Computed values

crystal & space group & functional & result \\
\hline
magnesium mercury uranium iodide (MgHgUI$_6$) & #149 & r2SCAN+rVV10 & energy above the convex hull 114 meV per atom; atomization energy per atom 2.84 eV atom⁻¹; density 4.96 g/cm^3; ΔE$_f$ with SOC -0.896 eV atom⁻¹ \\
BaYON & Pca21 & r2SCAN & modulus of the nitrogen nuclear quadrupole coupling e²Qq/h 0.570 MHz; highest zero-field quadrupole resonance frequency of the N nuclei 0.563 MHz \\